Simulation summary

PBE0-D3(BJ)//ωB97X-D3(BJ) run on gas-phase electron–SbOBr collision process yielding the SbO⁺ fragment ion, a neutral Br atom and 2 free electrons (remark: not checked against measurements) finished: minimum energy thermochemically required for the reaction at 0 K = 11.11 eV
ωB97M-V//ωB97X-D3(BJ) run on the gas-phase dissociation InMe3(OH2)⁻ (in loosely held pieces) → InMe3⁻ + H2O (remark: not checked against measurements) finished: 0 K dissociation energy = 0.34 eV
PBE0-D3(BJ)/SMD//B3LYP-D4 run on aqueous cleavage of the Si-O bond of Si(OH)2F-OSi(OH)3 (a cluster model of SiO2) by water (helped by acetic acid), 3 additional explicit water molecules, 1 M etchant, associative pathway, not the lowest path found (remark: this method missed its lab check) finished: maximum Gibbs energy rise from the reactants or any minimum to a later transition state at 25 °C = 69.8 kJ/mol
DD-RSH-CAM run on ferroelectric NbLiO3, Al_Li center finished: E_ZPL (hole capture, initial charge +1) = 5.17 eV, Franck–Condon relaxation energy on hole trapping by the +1 charge state = 0.88 eV, average vibrational quantum for hole capture by a center of charge +1 = 93 meV, lower bound to the Huang-Rhys S factor for hole capture at a centre in charge state +1 = 9.5, classical barrier ΔE_b for non-radiative hole capture in the +1 charge state = 5.19 eV, vertical emission energy for radiative hole capture by the +1 state = 4.28 eV
r²SCAN+rVV10 run on atomic H adsorbed on hydroxylated α-Al2O3(1-102), with 4.1 terminal OH and 4.1 bridging OH per nm², adsorbate density 0.82 nm^-2 finished: shortest H-O bond length between adsorbate and surface = 0.97 Å
PBEsol ΔSCF on r²SCAN geometries run on a-HfO2 between two W(110) contacts (6.2 extra O/nm²), W atom (bonded to 14 W at 2.73 to 3.21 Å; 4.5 Å into the electrode from the electrode's outer plane) in a stack (remark: atoms' shifts narrowly missed their lab check; one small model of the interface; the stack has a lower, rebuilt form) finished: W 4f7/2 binding energy relative to the Fermi level, calibrated to one measured line = 31.11 eV, W 4f core-level shift relative to the mean binding energy inside the electrode = -0.01 eV, W 4f BE shift due to initial-state effects, relative to the average BE inside the electrode = -0.01 eV, core-hole screening contribution to the W 4f binding energy shift from the average line position inside the electrode = 0.00 eV
ωB97M-V//ωB97X-D3(BJ) run on Cl loss from GeFCl2⁺ to give GeFCl⁺ in the gas phase (remark: not checked against measurements) finished: 0 K dissociation energy = 3.58 eV
DFT-r2SCAN run on non-crystalline In–Ga–Zn oxide with [In]:[Ga]:[Zn] = 5:1:3, In atom (bonded to 4 O and 1 H; to 5 O without the defect; 2.03 Å from the defect) at interstitial H (charge -1; as H on metal; nearest metals In at 2.0 Å, In at 2.0 Å, Zn at 2.4 Å, Zn at 2.8 Å and In at 3.6 Å) (remark: such values missed their lab check, which had only other elements; a learned potential made the glass; usually not the lowest form at this charge) finished: QCC C_Q for In-115 = -161 MHz, asymmetry η_Q of the quadrupole coupling tensor = 0.70
HSE06 on r²SCAN geometries run on amorphous InGaZnO4 of low density (5.24 g/cm³), O atom (bonded to 2 In, 1 Ga and 1 Zn at 1.93 to 2.33 Å), defect-free, quenched sample 7 (remark: such values missed their lab check; a learned potential made the glass; the sign means little, as η is near 1) finished: ¹⁷O quadrupolar coupling constant C_Q = -2.53 MHz
DFT-r2SCAN run on O diffusion along the fcc Rh Σ3[1-10](112) STGB (remark: this method missed its lab check) finished: E(substitutional O) − E(most stable O state there) = 0.82 eV, excess energy of O on an interstitial site over the most favorable O configuration there = 0.00 eV
PBE0-D3(BJ)//ωB97X-D3(BJ) run on gaseous PCl3, name: phosphorus trichloride finished: vertical IP = 10.27 eV
DFT-r2SCAN run on Sb-doped Si (Fd-3m, 9.2×10²⁰ cm⁻³, 1.85 at.% substitutional Sb), periodically repeated neutral dopants, lattice constants fixed at the undoped r2SCAN values, no SOC (remark: the same calculation in HSE06 missed its lab check) finished: calculated carrier-induced bandgap shift at matched electron density (undoped host, uniform neutralising background) = -0.010 eV, optical effective mass m*_opt of the dopant-free host with as many extra electrons and a uniform neutralizing background = 0.363 m_0, bare free-carrier plasmon energy of the impurity-free host with the same number of added electrons in jellium = 1.87 eV